DFT results

We ran DFT (PBEsol) on the (11-20) facet of Co3Fe2Ni2 [R3m] (6.2 Å film) and found that its computed band gap is 0.00 eV.
When the (100) surface of LaRh2B2N [I4/mmm] (7.7 Å film) is calculated with DFT (PBEsol) (remark: doubtful), the density of states within about 0.2 eV of the Fermi level is 0.341 states/eV per atom.
When ordered InP0.875Sb0.125 [R3m] is calculated with DFT (r2SCAN), the lattice constant a is 4.230 Å and the lattice constant c is 83.16 Å.
We ran PBE0-1/3 on a neutral S vacancy (4-fold site) in Pb4S2SeTe [C2] (32-atom cell) and found that its computed widest gap near the Fermi level is 1.141 eV and its computed gap between filled and empty levels is 1.141 eV.
When Ag3Hf2Ni [P4mm] is calculated with AM05, the net moment is 0.00 μB/atom.
We ran MACE-MPA-0 (machine-learned potential) on a Pt_{i}[0] center in AlLaO6Pt [P312] (27-atom cell, from the pure elements) and found that its defect formation energy is -2.48 eV.
We ran optPBE-vdW on a Br_{Se} center in CaLaSe2 [I41/amd] (1 in 16) (remark: doubtful: it includes the strain energy of another functional's geometry) and found that its substitution energy is 1.00 eV.
We ran DFT-LDA on a (100) film of SnTe5 (about 11 Å thick, with Se for the outermost Te) and found that its density of states within about 0.2 eV of the Fermi level is 0.658 states/eV per atom.